DFT-HSE06 run on K1 Li5 Se3 in P3m1 finished: theoretical band gap E_g = 3.61 eV
DFT-HSE06 run on Cd1 Mg1 O2 in Fd-3m finished: theoretical band gap E_g = 2.93 eV